Calculated properties

When NaLaTl2I6 (R3, rhombohedral) is calculated with PBEsol, the average high-frequency dielectric constant is 4.457 and the direction-averaged n(0) is 2.111.
We ran LDA on In on the Sn site in SnSi3CGe3 (R3m, rhombohedral) (1 in 4) and found that its density of states within about 0.4 eV of the Fermi energy is 0.115 states/eV per atom.
We ran OFR2 on the (100) surface of SrTiO3 (P21/m) (21.5 Å film) and found that its calculated direct band gap is 3.547 eV. When bulk SrTiO3 (Pm-3m) is measured, the smallest direct gap is 3.74 eV (photoelectrolysis quantum efficiency).
When LaPtSiGe (Amm2) is calculated with r2SCAN, the atomic volume is 20.4 Å³/atom.
When the (0001) surface of MgGa2 (P63/mmc) (6.8 Å film) is calculated with r2SCAN (remark: doubtful: the cells may differ in a second way, such as a distortion that only some of them made, so their differences needn't come from the stated change), the mean NN distance is 2.671 Å, the film thickness (nucleus to nucleus) is 5.688 Å and the minimum nearest-neighbour distance is 2.576 Å.
We ran r2SCAN+D3(BJ) on Pd4Ag5 (I4/mmm) and found that its atomic volume is 15.8 Å³/atom.
We ran WC on a neutral Cu interstitial in PtPbAsO6 (P312, trigonal) (27-atom cell) and found that its density of states within about 0.4 eV of the Fermi energy is 0.324 states/eV per atom, its spin polarisation near the Fermi level is -11.90 %, its total spin moment ms of the cell is 0.588 μB and its maximum site-projected spin moment is 0.295 μB.
We ran r2SCAN on neutral antisite C on the Zn sublattice in Mn3ZnC2 (P63/mmc, hexagonal) (48-atom cell, from the pure elements) (remark: doubtful) and found that its formation energy E_f is 3.40 eV.
When ordered Mg0.2Cd0.4Hg0.4Se (I-4m2, tetragonal) is calculated with r2SCAN, the formation energy is -0.69 eV per atom.
When the (110) facet of Rh4Al (I4/m, tetragonal) (8.4 Å film) is calculated with HSE06, the density of states within about 0.2 eV of the Fermi energy is 0.613 states/eV per atom.
When a neutral Mg vacancy (next to 8 Mg, 5 Pt and 2 Zr) in Mg3ZrPt2 (Pmc21, orthorhombic) (24-atom cell) is calculated with r2SCAN, the mean radial displacement of the defect's first coordination shell (positive outward) is 0.000 Å and the largest displacement of a host atom is 0.214 Å.
We ran r2SCAN+D3(BJ) on NbF4 (niobium(IV) fluoride) (I4/mmm, tetragonal) and found that its formation energy is -3.16 eV per atom.
When a neutral Pt vacancy in HfPtTe4 (P-3m1, trigonal) (24-atom cell, from the pure elements) is calculated with rev-vdW-DF2 (remark: doubtful: it includes the strain energy of another functional's geometry), the formation energy E_f is 2.54 eV.
When a free-standing 2D crystal of NiTa2S6 (C2/m, monoclinic) (2 layers) is calculated with HSE12s, the ionization energy is 6.05 eV.
When the (100) facet of LaRhNP (P4/nmm, tetragonal) (7.8 Å film) is calculated with PBEsol, the work function is 3.14 eV.
When a neutral Se vacancy in SnZnSeTe (Cm) (36-atom cell, from the pure elements) is calculated with vdW-DF3-opt2 (remark: doubtful: it includes the strain energy of another functional's geometry), the formation energy E_f is 1.79 eV.